Computed values

Q: What does SevenNet-l3i5 (machine-learned potential) give for Ag2ZnSnS4 (Ama2)?
A: The enthalpy of formation is -0.38 eV per atom.

Q: What does PET-OMat-S (machine-learned potential) give for Zn8SeTe7 (Pmm2)?
A: The V/N is 28.8 Å³ per atom.

Q: What does DFT (r2SCAN) give for MoBiF6 (R-3)?
A: The absorption edge at α = 10 μm⁻¹ is 5.875 eV, the reflectivity at 589 nm is 7.816 %, the index of refraction at 589 nm is 1.776, the imaginary part of the refractive index at 589 nm is 0.000, the index of refraction at 193 nm is 1.953 and the imaginary part of the refractive index at 193 nm is 0.763.

Task: estimate the PBEsol+D3 result for C3H5NTe2 (P-1) (remark: doubtful).
Answer: electron effective mass m* 1.27 m_e